DFT results

Crystal, Case, Method, Remark, Result
"TiN (100), bare", "reaction Si2Cl6 → SiCl3* + SiCl3* at a full inhibitor layer of butanethiol (bound by BuSH → C4H9S* + ½ H2; 5.6 per nm²), less one molecule per cell,, 1.78 nm² surface unit cell, gas-phase pressure of 10 Pa", transition-state theory on optB88-vdW//r2SCAN+rVV10, "not checked against measurements; from a constrained structure, not a true saddle; the final products' energy is unknown; the reference layer relaxed to a lower form; with estimated vibrations", "log10 of the net rate per site in s⁻¹, ignoring competing reactions (250 °C) -29.4; log10 of the net rate per site in s⁻¹, ignoring competing reactions (400 °C) -23.1; log10 of the net rate per site in s⁻¹, ignoring competing reactions (550 °C) -19.1"
hydroxylated α-cristobalite SiO2(101) (4.9 single silanols/nm²), "reaction Ru(PhEt)(Et-chd) → Ru(PhEt)* + Et-chd (with further changes of bonds; Ru(PhEt)(Et-chd) = (1-ethyl-1,4-cyclohexadiene)(ethylbenzene)ruthenium), 1.63 nm² surface unit cell, gas-phase pressure of 10 Pa", transition-state theory on ωB97M-V//r2SCAN+rVV10, r2SCAN+rVV10 missed its lab check on sticking probabilities; a lower path may exist; other bonds change too; the saddle covers only part of the step; the saddle may be that of another motion; with estimated vibrations, "log10 of the net rate per site in s⁻¹, ignoring competing reactions (150 °C) -12.0; log10 of the net rate per site in s⁻¹, ignoring competing reactions (250 °C) -10.1; log10 of the net rate per site in s⁻¹, ignoring competing reactions (350 °C) -8.8; log10 of the net rate per site in s⁻¹, ignoring competing reactions (450 °C) -7.8"
amorphous HfO2 film surface with an areal OH density of 6.7/nm², "reaction [CHO2]* + Hf(NMe2)4 → NMe2* + [CHO2]Hf(NMe2)3* (Hf(NMe2)4 = tetrakis(dimethylamido)hafnium) at a full inhibitor layer of HCOOH (bound by HCOOH + OH* → CHO2* + H2O; 6.7 per nm²), less one molecule per cell,, 1.19 nm² surface unit cell, gas-phase pressure of 10 Pa", transition-state theory on r2SCAN+rVV10, "not checked against measurements; from a constrained structure, not a true saddle; one patch of a glass that a learned potential made; the product can fall back, so it assumes a further step that takes 1 s; with estimated vibrations", "log10 of the net rate per site in s⁻¹, ignoring competing reactions (250 °C) -5.7; log10 of the net rate per site in s⁻¹, ignoring competing reactions (350 °C) -8.1"
pristine Ru(0001), "reaction C3H7O* + H2O → iPrOH + OH* at a full inhibitor layer of isopropanol (bound by iPrOH → C3H7O* + ½ H2; 3.8 per nm²), 1.57 nm² surface unit cell, gas-phase pressure of 10 Pa", transition-state theory on r2SCAN+rVV10, this method missed its lab check on layers' densities and losses; a lower path may exist; a structure isn't fully relaxed; includes a rearrangement of the surface; the loss may only thin the layer, "log10 of the net rate per site in s⁻¹, ignoring competing reactions (150 °C) -0.8; log10 of the net rate per site in s⁻¹, ignoring competing reactions (250 °C) 0.4; log10 of the net rate per site in s⁻¹, ignoring competing reactions (350 °C) 0.7; log10 of the net rate per site in s⁻¹, ignoring competing reactions (450 °C) 0.8"